DFT results

| formula | space group | method | remark | energy of mixing from Nb3WO6 and Ta3WO6 in the R3 structure [meV/atom] |
|---|---|---|---|---|
| TaNb2WO6 | R3 | PET-MAD-S 1.6 (machine-learned potential) | doubtful: the cell and its end members may not have kept one structure | -2.183 |